Relaxed structures from a DFT study of atomic F adsorbed on Al/Cu-terminated η2-CuAl(001) (axes b < c < a)

They can include metastable forms and reference structures, such as a clean host or a free molecule. Learned potentials proposed many of the starting structures, and made any amorphous part.

A slab (Al60Cu55F), relaxed in rev-vdW-DF2 with the first 80 atoms held:
116
Lattice="11.861 0 0 -5.7262 10.3872 0 0 0 27.5" pbc="T T F"
Al 3.222 1.439 6
Cu 5.719 1.651 6.026
Al -0.295 3.516 6
Cu 2.202 3.728 6.026
Al 8.048 5.594 6
Cu -1.315 5.806 6.026
Al 4.531 7.671 6
Cu 7.028 7.883 6.026
Al 1.013 9.749 6
Cu 3.511 9.961 6.026
Al 8.217 1.863 6.053
Al 4.699 3.94 6.053
Al 1.182 6.018 6.053
Al -2.335 8.095 6.053
Al 6.008 10.173 6.053
Cu 1.074 1.818 7.314
Cu 9.417 3.895 7.314
Cu 5.9 5.973 7.314
Cu 2.382 8.05 7.314
Cu -1.135 10.128 7.314
Cu 10.333 1.429 7.399
Cu 6.815 3.507 7.399
Cu 3.298 5.584 7.399
Cu -0.219 7.662 7.399
Cu -3.737 9.739 7.399
Al 5.745 1.694 8.638
Al 2.228 3.772 8.638
Al -1.29 5.849 8.638
Al 7.054 7.926 8.638
Al 3.536 10.004 8.638
Al 2.954 0.985 8.86
Al -0.563 3.063 8.86
Al 7.78 5.14 8.86
Al 4.263 7.217 8.86
Al 0.745 9.295 8.86
Al 0.163 0.276 9.083
Al 8.507 2.353 9.083
Al 4.989 4.431 9.083
Al 1.472 6.508 9.083
Al -2.046 8.586 9.083
Cu 7.436 0.541 10.321
Cu 3.919 2.618 10.321
Cu 0.401 4.696 10.321
Cu -3.116 6.773 10.321
Cu 5.227 8.851 10.321
Cu 4.834 0.152 10.406
Cu 1.317 2.229 10.406
Cu -2.201 4.307 10.406
Cu 6.143 6.384 10.406
Cu 2.625 8.462 10.406
Al 9.552 0.107 11.668
Cu 0.189 0.319 11.694
Al 2.686 0.531 11.72
Al 6.035 2.185 11.668
Cu 8.532 2.397 11.694
Al -0.832 2.608 11.72
Al 2.517 4.262 11.668
Cu 5.015 4.474 11.694
Al 7.512 4.686 11.72
Al -1 6.34 11.668
Cu 1.497 6.551 11.694
Al 3.995 6.763 11.72
Al -4.518 8.417 11.668
Cu -2.02 8.629 11.694
Al 0.477 8.841 11.72
Cu 7.404 0.486 12.982
Cu 3.886 2.564 12.982
Cu 0.369 4.641 12.982
Cu -3.148 6.718 12.982
Cu 5.195 8.796 12.982
Cu 4.802 0.097 13.067
Cu 1.284 2.175 13.067
Cu -2.233 4.252 13.067
Cu 6.111 6.33 13.067
Cu 2.593 8.407 13.067
Al 0.214 0.362 14.305
Al 8.557 2.44 14.305
Al 5.04 4.517 14.305
Al 1.523 6.595 14.305
Al -1.995 8.672 14.305
Al 5.785 1.763 14.533
Al 2.265 3.843 14.532
Al 7.098 7.994 14.532
Al 3.578 10.072 14.533
Al -1.274 5.876 14.595
Al -0.515 3.09 14.734
Al 7.781 5.196 14.734
Al 0.78 9.353 14.749
Al 2.988 1.036 14.755
Al 4.291 7.271 14.755
Cu -0.293 7.537 16.036
Cu 10.249 1.298 16.072
Cu 6.741 3.37 16.072
Cu 3.218 5.453 16.07
Cu -3.813 9.606 16.07
Cu 7.705 0.996 16.192
Cu 4.175 3.064 16.181
Cu 0.637 5.152 16.174
Cu -2.83 7.2 16.174
Cu 5.494 9.291 16.181
Al 0.588 1.008 17.112
Al 8.967 3.132 17.116
Al 5.425 5.156 17.112
Al 1.886 7.221 17.132
Al -1.622 9.293 17.132
Cu -0.468 3.242 17.22
Cu 7.891 5.31 17.22
Cu 3.045 1.15 17.261
Al 5.516 1.311 17.304
Al 1.991 3.414 17.312
Cu 4.363 7.377 17.261
Al 6.855 7.546 17.312
Cu 0.841 9.457 17.253
Al 3.312 9.618 17.304
Al -1.449 5.58 17.621
F -1.124 6.131 19.184

A slab (Al60Cu55F), relaxed in rev-vdW-DF2 with the first 80 atoms held:
116
Lattice="11.861 0 0 -5.7262 10.3872 0 0 0 27.5" pbc="T T F"
Al 3.222 1.439 6
Cu 5.719 1.651 6.026
Al -0.295 3.516 6
Cu 2.202 3.728 6.026
Al 8.048 5.594 6
Cu -1.315 5.806 6.026
Al 4.531 7.671 6
Cu 7.028 7.883 6.026
Al 1.013 9.749 6
Cu 3.511 9.961 6.026
Al 8.217 1.863 6.053
Al 4.699 3.94 6.053
Al 1.182 6.018 6.053
Al -2.335 8.095 6.053
Al 6.008 10.173 6.053
Cu 1.074 1.818 7.314
Cu 9.417 3.895 7.314
Cu 5.9 5.973 7.314
Cu 2.382 8.05 7.314
Cu -1.135 10.128 7.314
Cu 10.333 1.429 7.399
Cu 6.815 3.507 7.399
Cu 3.298 5.584 7.399
Cu -0.219 7.662 7.399
Cu -3.737 9.739 7.399
Al 5.745 1.694 8.638
Al 2.228 3.772 8.638
Al -1.29 5.849 8.638
Al 7.054 7.926 8.638
Al 3.536 10.004 8.638
Al 2.954 0.985 8.86
Al -0.563 3.063 8.86
Al 7.78 5.14 8.86
Al 4.263 7.217 8.86
Al 0.745 9.295 8.86
Al 0.163 0.276 9.083
Al 8.507 2.353 9.083
Al 4.989 4.431 9.083
Al 1.472 6.508 9.083
Al -2.046 8.586 9.083
Cu 7.436 0.541 10.321
Cu 3.919 2.618 10.321
Cu 0.401 4.696 10.321
Cu -3.116 6.773 10.321
Cu 5.227 8.851 10.321
Cu 4.834 0.152 10.406
Cu 1.317 2.229 10.406
Cu -2.201 4.307 10.406
Cu 6.143 6.384 10.406
Cu 2.625 8.462 10.406
Al 9.552 0.107 11.668
Cu 0.189 0.319 11.694
Al 2.686 0.531 11.72
Al 6.035 2.185 11.668
Cu 8.532 2.397 11.694
Al -0.832 2.608 11.72
Al 2.517 4.262 11.668
Cu 5.015 4.474 11.694
Al 7.512 4.686 11.72
Al -1 6.34 11.668
Cu 1.497 6.551 11.694
Al 3.995 6.763 11.72
Al -4.518 8.417 11.668
Cu -2.02 8.629 11.694
Al 0.477 8.841 11.72
Cu 7.404 0.486 12.982
Cu 3.886 2.564 12.982
Cu 0.369 4.641 12.982
Cu -3.148 6.718 12.982
Cu 5.195 8.796 12.982
Cu 4.802 0.097 13.067
Cu 1.284 2.175 13.067
Cu -2.233 4.252 13.067
Cu 6.111 6.33 13.067
Cu 2.593 8.407 13.067
Al 0.214 0.362 14.305
Al 8.557 2.44 14.305
Al 5.04 4.517 14.305
Al 1.523 6.595 14.305
Al -1.995 8.672 14.305
Al 5.756 1.793 14.512
Al 2.27 3.847 14.539
Al -1.256 5.918 14.533
Al 7.091 7.998 14.535
Al 3.581 10.001 14.568
Al -0.52 3.138 14.729
Al 0.733 9.324 14.717
Al 2.974 1.034 14.757
Al 7.809 5.178 14.781
Al 4.32 7.265 14.785
Cu 7.638 0.907 15.944
Cu 10.275 1.32 15.918
Cu 6.775 3.319 16.135
Cu 3.21 5.472 16.098
Cu -0.3 7.518 16.074
Cu -3.818 9.587 16.082
Cu 4.178 3.072 16.195
Cu 0.652 5.139 16.184
Cu -2.863 7.172 16.204
Cu 5.459 9.341 16.268
Al 0.575 0.996 17.107
Al 5.412 5.163 17.112
Al 1.91 7.289 17.124
Al -1.612 9.296 17.116
Cu -0.499 3.193 17.226
Cu 0.858 9.467 17.228
Cu 3.051 1.141 17.254
Al 5.54 1.303 17.277
Al 1.981 3.384 17.302
Cu 7.881 5.192 17.311
Al -1.558 5.367 17.281
Cu 4.329 7.468 17.309
Al 6.822 7.517 17.299
Al 8.882 2.709 17.443
Al 3.314 9.956 17.536
F 8.964 1.179 18.638
